## clean TiN (100) facet, reaction Mo(MeCp)(CO)2(NO) → Mo(MeCp)(CO)(NO)* + CO* (Mo(MeCp)(CO)2(NO) = dicarbonyl(methylcyclopentadienyl)(nitrosyl)molybdenum), surface cell area 1.16 nm²
r2SCAN+rVV10 results
Bader atomic charge of the Ti atom taking part in the reaction, at the transition state: 1.81 e
Bader atomic charge of the N atom taking part in the reaction, at the transition state: -1.79 e
Bader atomic charge of the Mo atom taking part in the reaction, at the transition state: 1.39 e
Bader atomic charge of the C atom taking part in the reaction, at the transition state: 0.67 e

## amorphous TiO$_2$ with 4.1 OH per 100 Å² of surface, reaction Hf(OiPr)4 → Hf(OiPr)3* + OiPr* (Hf(OiPr)4 = tetraisopropoxohafnium), surface cell area 1.46 nm²
r2SCAN+rVV10 results
remark: one patch of a glass that a learned potential made
Bader atomic charge of the Ti atom taking part in the reaction, at the transition state: 2.35 e
Bader atomic charge of the Hf atom taking part in the reaction, at the transition state: 2.67 e

## pristine C54-TiSi$_2$(001), reaction HfCp2Me2 → Hf(C5H5)2Me* + Me* (with further changes of bonds; HfCp2Me2 = bis(cyclopentadienyl)dimethylhafnium), surface cell area 1.57 nm²
r2SCAN+rVV10 results
remark: the slab has a lower form
Bader atomic charge of the Ti atom taking part in the reaction, at the transition state: 1.41 e
Bader atomic charge of the Hf atom taking part in the reaction, at the transition state: 2.02 e
Bader atomic charge of the C atom taking part in the reaction, at the transition state: -0.40 e